- Zr3MoHf2Ta2C4N4 (C2/m): optPBE-vdW calculated band gap 0.00 eV
- MnPd (P4/mmm, No. 123): BEEF-vdW (remark: not the ground state) density of states N(E) averaged over approximately EF ± 0.4 eV 0.529 states/eV per atom, spin polarization ratio near the Fermi energy -49.73 %, largest single-site spin moment (m_max) 3.905 μ_B, E_MCA (positive: easy axis, negative: easy plane) 0.001 meV atom⁻¹, magnetocrystalline anisotropy energy density (positive for an easy axis) 0.006 MJ/m³, mL (most magnetic element) 0.009 μ_B; vs observed: MnPd (CuAuI type, P4/mmm): ordered moment = 4.4 μB (for Mn, 298 K, neutron diffraction)